We ran GGA-PBE on NaLiTaNbO6 (R3) and found that its E_f is -2.62 eV/atom.

When ordered Sc0.6Ga0.4N (C2/m, #12) (biaxially strained by -1.5% in the (100) plane) is calculated with GGA-PBEsol, the conduction-band effective mass is 0.35 m_0.

We ran r²SCAN+rVV10 on MoVS2Te2 (P-6m2) and found that its magnetization M is 0.17 μ_B/atom.

We ran GGA-PBE on NiHfGe (F-43m, #216) (fixed HfNiSn cell) and found that its magnetization M is 0.00 μ_B/atom.

We ran GGA-PBE on α-MoB2 (P6/mmm, #191) and found that its average DOS within approximately ±0.2 eV of the Fermi level is 0.502 states/eV per atom, its average electron speed at the Fermi level is 6.344 10⁵ m/s, its direction-averaged ωp is 8.093 eV, its intraband plasma energy for polarisation parallel to the basal plane is 7.791 eV, its intraband plasma frequency ωp (E ∥ c) is 8.666 eV and its ρ × λ (directional average) is 5.262 10⁻¹⁶ Ω m².

We ran LDA+U on MgTiSe3 (P4mm) and found that its computed electronic band gap is 0.98 eV.

When AlNi (R-3m, #166) (relaxed from C2/m) is calculated with AM05, the elastic stiffness c13 is 90.69 GPa, the elastic stiffness c33 is 364.1 GPa, the elastic stiffness c44 is 72.81 GPa, the total energy with respect to the CuPt structure type is 1.10 meV per atom, the Voigt-Reuss-Hill Poisson ratio ν_VRH is 0.307 and the longitudinal sound velocity vl (polycrystalline) is 6.591 km s⁻¹. In the lab, AlNi (Pm-3m) shows a Poisson's ratio of 0.313 (298 K).

When NbTa2Si3C6 (P3m1, #156) is calculated with PET-OMAD-S (machine-learned potential) (remark: without LO-TO splitting), the highest-frequency Γ mode without LO–TO splitting is 805 cm^-1.

When FeSb (Cmcm) is calculated with GGA-PBE, the average DOS within approximately ±0.4 eV of the Fermi level is 0.825 states/eV per atom and the maximum local spin moment is 1.443 μB.

We ran MS2 on Al8Co4Hf (I4/mmm, #139) (remark: doubtful: it includes the strain energy of another functional's geometry) and found that its E_f is -0.48 eV/atom.

We ran GGA-PBE on MgPbGe2N4 (Cm) (at 4 GPa) and found that its computed electronic band gap is 1.18 eV.

We ran GGA-PBE on AlGaO3 (Cm, #8) (+4.5% axial strain along [100] at fixed cross-section) and found that its conduction-band effective mass is 0.29 m_0.

We ran DFT-LDA on SnGe3Se4 (Pm) (-1.5% uniaxial strain along [010]) and found that its computed lowest direct band-gap energy E_dir is 0.577 eV.

When In5BN6 (Cm, #8) is calculated with PET-OMAD-S (machine-learned potential), the lowest optical phonon frequency at Γ (imaginary shown as negative) is -453.4 cm^-1.

When HfTiSi2 (Pmc21) (+2.4% uniaxial strain along [100], other dimensions held) is calculated with CHGNet 0.3.0 (machine-learned potential), the strain energy is 4.807 meV per atom and the axial stress under uniaxial loading (tensile positive) is 3.950 GPa.

When AsSbSe3 (R3m, #160) is calculated with PBE+D3(BJ), the elastic stiffness c33 is 49.11 GPa, the elastic stiffness c44 is 31.12 GPa and the Voigt-Reuss-Hill Poisson ratio ν_VRH is 0.229.

We ran SevenNet-l3i5+D3(BJ) (machine-learned potential) on ScSbSe2Te (R3m, #160) and found that its elastic stiffness c44 is 17.42 GPa.

We ran PBE0@PBE on CsBrF6 (R-3, #148) (under uniaxial strain of -1.5% in the [0001] direction) and found that its computed electronic band gap is 6.14 eV.

When FeMnCaP2 (I-4m2, #119) (biaxially strained by +2% in the (001) plane) is calculated with PET-OMat-S (machine-learned potential), the average volume per atom is 15.1 A^3/atom.

When C54 TiSi2 (Fddd, #70) (under uniaxial strain of +2% in the [001] direction) is calculated with GGA-PBEsol, the maximum distance from Ti to its first-shell neighbors is 2.758 Å and the average Poisson strain is -0.279 %.

We ran GGA-PBEsol on RuNbO4 (Cmmm) and found that its average DOS within approximately ±0.2 eV of the Fermi level is 0.600 states/eV per atom, its spin polarization around the Fermi energy is -42.34 % and its maximum local spin moment is 0.575 μB.

We ran PET-MAD-S 1.6 (machine-learned potential) on Sc2GaN3 (C2/m) (-3% uniaxial strain along [100]) and found that its average volume per atom is 10.5 A^3/atom.

When InS (R3m, #160) is calculated with PBE+D4, the lowest optical phonon frequency at Γ (imaginary shown as negative) is 47.05 cm^-1.

We ran PBE+D3(BJ) on GaInSSe (P3m1, #156) (+2.4% biaxial strain in (0001), no Poisson relaxation) and found that its strain energy is 8.932 meV per atom and its mean in-plane stress σ∥ (positive = tensile) is 2.242 GPa.

We ran MACE-MPA-0+D3(BJ) (machine-learned potential) on MoW3S6Se2 (P3m1, #156) and found that its average volume per atom is 18.5 A^3/atom.

We ran GGA-PBE on MnWB8 (P2/m, #10) (fixed CrMnB8 cell) and found that its magnetization M is 0.07 μ_B/atom.

When HfSSe (P2/m, #10) (+3% biaxial strain in (100), no Poisson relaxation) is calculated with MACE-MPA-0+D3(BJ) (machine-learned potential) (remark: without LO-TO splitting), the highest-frequency Γ mode without LO–TO splitting is 293 cm^-1.

We ran GGA-PBEsol on Ba2STe (R-3m) (-0.75% biaxial strain in the (0001) plane) (remark: without LO-TO splitting) and found that its highest-frequency Γ mode without LO–TO splitting is 173 cm^-1.

When KIn2Cl3 (Immm) is calculated with GGA-PBEsol, the density is 3.374 g/cc, the average distance from each atom to its closest neighbor is 3.113 Å, the unit-cell parameter a is 4.422 Å, the b-axis length is 6.245 Å, the cell length c is 13.37 Å and the mean bond length between the In site and its 6 nearest neighbours is 3.146 Å.

When beta-Cu2P2O7 (+1% biaxial strain in (100), no Poisson relaxation) is calculated with GGA-PBEsol (remark: not the ground state), the average distance from each atom to its closest neighbor is 1.608 Å, the d_min(Cu–first shell) is 1.923 Å and the maximum distance from Cu to its first-shell neighbors is 1.994 Å.

We ran SevenNet-0 (machine-learned potential) on TiHfPb2O6 (P4/mmm, #123) (remark: without LO-TO splitting) and found that its highest-frequency Γ mode without LO–TO splitting is 715 cm^-1.

We ran GGA-PBE on TaMoN (P4/nmm) and found that its unit-cell parameter a is 3.094 Å, its cell length c is 7.842 Å, its density is 12.87 g/cc, its average distance from each atom to its closest neighbor is 2.194 Å, its d_min(N–first shell) is 2.185 Å and its maximum distance from N to its first-shell neighbors is 2.271 Å. In the lab, it shows a = 3.081, c = 7.8 Å (Z phase, filled θ-CuTi type).